Calculated properties

[r²SCAN+D3(BJ)] NbVSe4 (R3m), 2 + 2 superlattice: net magnetization = 0.25 μB per atom
[PBEsol+U] CsGdS₂ (R-3m, No. 166): net magnetization = 1.75 μB per atom
[HSE06] U₂SOTe₂ (P2₁/m, No. 11), 2/2 superlattice: net magnetization = 0.67 μB per atom
[LDA] Fe₃Si (Pm-3n, No. 223): net magnetization = 1.33 μB per atom; vs experiment: Fe3Si (D0_3, Fm-3m): saturation moment per atom 1.15 μB (polycrystal, 300 K, MPMS magnetometry)